DFT results

Within DFT-PBEsol, Hf$_3$TiN (Amm2) (remark: doubtful: it relaxed to a cell whose proportions differ from the given one's by over 8%) is found to have a V/N of 17.2 Å3/atom.